SrPu(BO3)2 (R-3)
functional: r²SCAN+U
opposite-spin valence band edge below the VBM: 0.63 eV
energy separation between the spin-up and spin-down conduction band minima: 1.03 eV